First-principles data

Crystal  Space group  Case  Theory  Result
LiRuO2  No. 58  -  r²SCAN  electrons per atom (filled shells, Ru 4d) 6.4; band centre from the Fermi level (filled shells, Ru 4d) -3.08 eV; electrons per atom (filled shells, O 2p) 5.0; band centre from the Fermi level (filled shells, O 2p) -5.38 eV
RhPtAg  No. 129  -  r²SCAN  plasma frequency 5.96 eV; rms Fermi velocity 5.31 ×10⁵ m/s; resistivity times mean free path 8.28 ×10⁻¹⁶ Ω m²; lowest plasma frequency 4.67 eV; highest plasma frequency 6.51 eV; resistivity times mean free path along best axis 6.72 ×10⁻¹⁶ Ω m²
K2LiMnP2  Ibam  -  r²SCAN  states at the Fermi level 0.25 per eV per atom
FrSr2Ta3O10  No. 123  -  r²SCAN  field gradient Vzz (Fr) 3.82 ×10²¹ V/m²; field gradient's asymmetry (Fr) 0.00; field gradient Vzz (Sr) 1.83 ×10²¹ V/m²; field gradient's asymmetry (Sr) 0.00; quadrupole coupling size (Sr) 13.5 MHz; highest NQR line (Sr) 2.25 MHz
SrYAgS3  No. 11  -  r²SCAN  electron density of states mass 0.64 m_e; effective density of conduction states at 300 K 1.3e+19 per cm³; distance to the next conduction band 0.43 eV; hole mass 1.2 m_e; hole density of states mass 2.6 m_e; effective density of valence states at 300 K 1.1e+20 per cm³
K3Ni2PaO6  No. 12  -  r2SCAN+U  net moment 0.33 μB/atom
LiGdMnO3  No. 63  -  r2SCAN+U shifted to the HSE06 gap  refractive index at 589 nm (along a) 2.08; refractive index at 589 nm (along b) 2.11; refractive index at 589 nm (along c) 2.11
Rb3CaCr2Br9  No. 164  -  HSE06  calculated band gap 1.57 eV
Sc5TaRu6  No. 65  99Ru Mössbauer resonance  r²SCAN  mean isomer shift against Ru metal -0.09 mm/s
RaSr2O3  No. 164  -  r²SCAN  distance to the next valence band 0.01 eV
Ni5Cu2Zn  No. 139  -  r²SCAN  states at the Fermi level 0.69 per eV per atom
CeAg2CuCl8  No. 2  -  r2SCAN+U+rVV10  field gradient Vzz (Ag) -3.07 ×10²¹ V/m²; field gradient's asymmetry (Ag) 0.66; field gradient Vzz (Cu) -12.2 ×10²¹ V/m²; field gradient's asymmetry (Cu) 0.26; quadrupole coupling size (Cu) 64.7 MHz; highest NQR line (Cu) 32.7 MHz
Ni8GaB2  No. 12  -  r²SCAN  elastic constant (C11) 339 GPa; elastic constant (C12) 148 GPa; elastic constant (C13) 178 GPa; elastic constant (C22) 386 GPa; elastic constant (C23) 150 GPa; elastic constant (C33) 325 GPa
LaIn5Al  No. 123  -  r²SCAN  electrons per atom (filled shells, In 5p) 1.8; band centre from the Fermi level (filled shells, In 5p) -3.03 eV; electrons per atom (filled shells, Al 3p) 2.1; band centre from the Fermi level (filled shells, Al 3p) -4.15 eV
Sc3IrPd2  No. 123  -  r²SCAN  volume 17.4 Å³/atom
Y4Sb3Te  No. 221  -  r2SCAN+rVV10  states at the Fermi level per eV per atom of its element (Y 4d) 0.38; states at the Fermi level per eV per atom of its element (Sb 5s) 0.002; states at the Fermi level per eV per atom of its element (Sb 5p) 0.070; states at the Fermi level per eV per atom of its element (Te 5s) 0.003; states at the Fermi level per eV per atom of its element (Te 5p) 0.051